When vanadium diffusion by exchange with a vacancy in TiAl₃ (space group I4/mmm) (from substitutional V on the Al sublattice plus an Al vacancy, the most stable pair having V on an Ti site) is calculated with PBEsol on r2SCAN geometries (remark: the same calculation in r2SCAN missed its lab check; a lower, disordered structure isn't counted; an upper bound), the activation energy of diffusion at a fixed vacancy concentration is 0.93 eV.
When gaseous SbMe2Ph (name: dimethyl(phenyl)antimony) is calculated with binary-encounter-Bethe (BEB) theory on G0W0 levels//ωB97X-D3(BJ) (remark: this method missed its lab check), the peak total electron-impact ionization cross section is 25.8 Å².
We ran optB88-vdW//rev-vdW-DF2 on the reaction Ti(N(CH3)2)2Cl2* → Ti(N(CH3)2)Cl2* + N(CH3)2* on Al-terminated γ-TiAl(110) precovered with 17.5 Al per nm² (supercell area of 1.37 nm²) (remark: the same calculation in rev-vdW-DF2 missed its lab check on clean surfaces' barriers) and found that its activation barrier from the adsorbed reactant is 0.39 eV, its energy of the transition state relative to the gas-phase reactant is -1.25 eV and its energy of the transition state less that on the clean surface, both relative to the gas is 0.48 eV.
When AlH2(iPr-amd) adsorbed on Al/Cu-terminated θ-CuAl2(101) (iPr-amd: N,N'-diisopropylacetamidinate) is calculated with rev-vdW-DF2, the shortest bond from adsorbate Al to surface Cu is 2.42 Å, the shortest bond from adsorbate Al to surface Al is 2.87 Å, the shortest bond from adsorbate N to surface Al is 2.13 Å, the shortest bond from adsorbate H to surface Cu is 1.70 Å, the shortest bond from adsorbate H to surface Al is 1.88 Å and the Al-C bond length within the adsorbate is 2.42 Å.
We ran DD-r2SCAN on Os on Al's site in wurtzite AlN (space group P63mc) (net spin 1 μB at charge +2 and 0 μB at charge +1) (remark: such values missed their lab check) and found that its relaxation energy (charge +2, from the geometry of charge +1) is 0.69 eV, its Huang Rhys factor (charge +2, from the geometry of charge +1) is 13, its effective phonon energy (charge +2, along the +2/+1 configuration coordinate) is 43 meV, its relaxation energy (charge +1, from the geometry of charge +2) is 0.71 eV, its Huang Rhys factor (charge +1, from the geometry of charge +2) is 13 and its effective phonon energy (charge +1, along the +2/+1 configuration coordinate) is 44 meV.
We ran HSE06-D3(BJ)//r2SCAN+rVV10 with a ωB97M-V cluster correction on the reaction O-Ta(NMe2)4* + H2O2 → O-Ta(NMe2)3(OOH)* + HNMe2 (co-reactant's ligand exchange; following O-H* + Ta(NMe2)5 → O-Ta(NMe2)4* + HNMe2; the grafted Ta is bonded to one O of the surface) on α-cristobalite SiO₂(101) with a single-silanol surface concentration of 4.9 × 10¹⁴ cm⁻² (cell area 1.63 nm²) (remark: not checked against measurements) and found that its adsorption energy before reaction (negative if bound) is -0.72 eV, its reaction energy (from the separated reactants to the separated products) is -0.46 eV, its reaction energy (from the separated reactants to the adsorbed products, before desorption) is -1.73 eV and its desorption energy of the gaseous product is 1.27 eV.
When a pair made of H at an interstitial site and a substitutional C impurity at the N site in hexagonal BN (at the measured lattice, charge -1, spin 1/2, about C3v symmetry, nucleus: B with 3 N at 1.45 Å, 3.32 Å from the atom with the most spin, mean of 3 alike) is calculated with HSE (remark: this charge is never the stable one; in a test radical the isotropic part was over 25% off the all-electron value), the principal ¹¹B hyperfine value (smallest in size) is 0.21 MHz, the principal ¹¹B hyperfine value (middle in size) is 1.01 MHz, the principal ¹¹B hyperfine value (largest in size) is 5.14 MHz and the core-polarization part of the isotropic ¹¹B hyperfine coupling is -2.40 MHz.
We ran RPBE//rev-vdW-DF2 on the reaction Rh(MeCp)(chd)* + O* → Rh(MeCp)* + cyclo[CH(O)CHCH2CH2CHCH]* on Rh(211) precovered with 7.9 O per nm² (1.78 nm² cell, chd: 1,3-cyclohexadiene) (remark: the layer rearranges into a higher form than its reference, and a lower one may exist; the barrier may be too low, as DFT didn't follow the whole path; an earlier saddle may be higher; it binds differently on the clean surface; the clean surface's cell may differ in width) and found that its energy of the transition state less that on the clean surface, both relative to the gas is 2.54 eV.
When Cd on In's site in bixbyite In2O3 (space group Ia-3) (charge 0, spin 1/2, on the In site with 6 O at a mean 2.19 Å, about C2 symmetry, nucleus: In with 6 O at 2.13 to 2.23 Å, 2.22 Å from the atom with the most spin, mean of 2 alike) is calculated with DD-PBE0 on HSE06 geometries, the quadrupole coupling eQVzz/h of ¹¹⁵In is 124 MHz and the net spin on the atom (in its Voronoi cell) is -0.002 electrons.
We ran r2SCAN+rVV10 on a shorted parallel-plate capacitor made of (0001)-oriented WZ ZnO and (111)-oriented, vanadium-terminated VN electrodes (film: 8 cation layers, single domain, electrodes: rock-salt VN strained to film) (remark: not checked against measurements; an electrode reconstructed; an interface reacted; carriers spilled into the film in r2SCAN+rVV10, so barriers and fields reflect a pinned band edge, not the interface) and found that its out-of-plane electric field in the film (negative if it opposes the polarization) is 7.1 MV/cm.
We ran HSE06 (relaxed in HSE06) + transition-state theory with r2SCAN prefactors on interstitial hydrogen in amorphous indium germanium oxide (In:Ge = 5:1) (averaged across sites) (remark: a learned potential made the glass; not checked against measurements; leaves out hops that are too fast for the theory, which lowers the mean) and found that its log10 of the lowest-barrier hop's rate per second (charge +1, the proton moves to another O, at 400 °C) is 8.8.
When the aqueous cleavage of the Si-H bond of Si(SiH3)F2-H (a cluster model of silicon) by water (helped by H3PO4) (3 further explicit waters, etchant at 1 mol/L, associative path) is calculated with r2SCAN-D4/SMD//B3LYP-D4 (remark: this method missed its lab check), the Gibbs energy of the reactant complex relative to the separated reactants (25 °C) is 14.2 kJ/mol, the Gibbs energy of the first transition state relative to the separated reactants (Si-O forms and H transfer, 25 °C) is 44.0 kJ/mol, the Gibbs energy of the intermediate relative to the separated reactants (adduct, 25 °C) is 26.9 kJ/mol, the Gibbs energy of the second transition state relative to the separated reactants (Si-H breaks and H transfer, 25 °C) is 45.4 kJ/mol and the Gibbs energy of the product complex relative to the separated reactants (25 °C) is -82.3 kJ/mol.
We ran binary-encounter-Bethe (BEB) theory on G0W0 levels//ωB97X-D3(BJ) on gaseous Mn(OH)(hfac) (name: (hexafluoroacetylacetonato)(hydroxo)manganese) (remark: not checked against measurements) and found that its total electron-impact ionization cross section at 10 eV is 0.000448 Å², its total electron-impact ionization cross section at 12 eV is 0.351 Å², its total electron-impact ionization cross section at 15 eV is 1.43 Å², its total electron-impact ionization cross section at 20 eV is 4.69 Å², its total electron-impact ionization cross section at 30 eV is 11.5 Å² and its total electron-impact ionization cross section at 50 eV is 19.0 Å².
When an O atom (bonded to 2 Ga and 1 Zn; to 1 In, 2 Ga and 1 Zn without the defect; 3.66 Å from the defect) at an O vacancy holding one H (charge -1; as H on metal; the missing O was bonded to 2 In, 1 Ga and 1 Zn; nearest metals Ga at 2.1 Å, In at 2.2 Å, Zn at 2.2 Å, In at 2.4 Å and Zn at 3.2 Å) in amorphous 1:3:2 indium-gallium-zinc oxide is calculated with LAK on r2SCAN geometries (remark: such values missed their lab check; a learned potential made the glass; it may ionize in a larger cell; metals trap two of the electrons, and in HSE06 such forms are almost never as stable as charge +1), the quadrupole coupling C_Q of ¹⁷O is 4.10 MHz.
When Co(EtCp)2 adsorbed on Si-terminated CoSi2(111) precovered with 8.1 H per nm² (supercell area of 1.49 nm²) is calculated with rev-vdW-DF2 (remark: the layer has a lower arrangement that the search missed), the shortest bond from adsorbate C to surface Si is 2.00 Å, the longest C-C bond length within the adsorbate is 1.53 Å and the longest Co-C bond length within the adsorbate is 2.09 Å.
We ran RPBE//r2SCAN+rVV10 on the etch step *Ti + *OH + HF(g) → *Ti-F + H2O(g) (HF turning OH into H2O; once the site has reacted with 1 HF) on bare rutile TiO2(110) (1.15 nm² cell) (remark: not checked against measurements; a better way to the gas may need less; sensitive to the slab's thickness) and found that its desorption energy of the gaseous product is 0.74 eV.
We ran ωB97X-D3(BJ) on gaseous RhH(MeCp)Br and found that its dipole moment is 6.42 D.
When an In atom (bonded to 5 O at 2.03 to 2.17 Å) in amorphous indium-gallium oxide (2:1 In:Ga) (pristine, quenched model 7) is calculated with LAK on r2SCAN geometries (remark: such values missed their lab check, which had only other elements; a learned potential made the glass), the quadrupole coupling C_Q of ¹¹⁵In is -225 MHz.
When a Ga atom (bonded to 4 O at 1.83 to 1.89 Å) in amorphous indium-gallium oxide (1:5 In:Ga) (pristine, quenched model 8) is calculated with LAK on r2SCAN geometries (remark: such values missed their lab check; a learned potential made the glass), the quadrupole coupling C_Q of ⁷¹Ga is 29.2 MHz.
We ran HSEsol on a pair made of a Ga-on-As antisite and a substitutional C impurity at the As site in cubic GaAs (lowest-energy structure taken separately for each charge) (remark: the spin is unsure) and found that its lowest principal value of the elastic dipole (positive if it expands the crystal) (charge +1, Fermi level at the valence band top) is -11.5 eV, its middle principal value of the elastic dipole (positive if it expands the crystal) (charge +1, Fermi level at the valence band top) is -10.3 eV and its highest principal value of the elastic dipole (positive if it expands the crystal) (charge +1, Fermi level at the valence band top) is -1.0 eV.
When a substitutional Sn impurity at the B site in cubic BAs (space group F4̄3m) (lowest-energy structure taken separately for each charge) is calculated with r²SCAN (remark: not checked against measurements), the isotropic principal value of the elastic dipole (positive if it expands the crystal) (charge +1, Fermi level at the valence band top) is 22.0 eV.
When Nb_2 cluster on clean NiSi(010), Miller index in the Pnma setting (b = shortest axis) (lowest-energy structure found, surface reactions included) is calculated with r2SCAN+rVV10 (remark: this method missed its lab check; may include a change of the surface itself; it reacts with the surface, and a lower structure may well be missing; the thin slab distorts; the surface is metastable, as it has a lower form), the binding energy per atom against isolated adatoms (positive if bound) is 0.12 eV.
When the reaction Sr-O + NH3 → Sr-NH2 + H-O of one molecule with one Sr-O bond in SrTiO₃ (amorphous) (for cleavage of one typical Sr–O bond of length 2.5 Å, Sr center bound to 8 O, departing O bound to 1 Ti and 3 Sr, angles at O of 94°, 106° and 114° to the bond) is calculated with r2SCAN+rVV10 (remark: not checked against measurements; a learned potential made the glass; other bonds change too; the search is unsure in glasses with a metal), the energy of the molecule beside the bond before it reacts (relative to the free gas and the empty glass) is 0.71 eV.
We ran r²SCAN on a pair made of an O monovacancy and a substitutional Ti impurity at the Hf site in zircon-type HfSiO₄ (q = +2) (remark: such values missed their lab check, which had only other elements; the frozen core may make Hf's shifts 10 to 20% too large) and found that its initial-state Hf 4f binding-energy shift from the perfect crystal (one atom 3.1 Å from the defect's centre) is 0.71 eV.